Within GGA-PBEsol, orthorhombic titanium monosilicide (TiSi) [Cmmm] is found to have a N(E) within ~0.2 eV of E_F of 0.573 states/eV per atom and a ⟨v_F⟩ of 4.647 10⁵ m/s.